Simulation summary

Within HSE06, Ag3SbO4 (Pmn2_1, no. 31) is found to have a mean atomic volume of 17.0 Å^3/atom.